CdScAsS (R3m) by r2SCAN-L → m_e* 0.27 m_e